Simulation summary

Formula & Theory & Remark & Electron mean free path at 295 K, as ρλ over the phonon-limited resistivity [nm] & Current-weighted electron mean free path at 295 K [nm] \\
\hline
beta-nickel monoaluminide & r2SCAN + Boltzmann transport & this method missed its lab check & 13.8 & 19.7 \\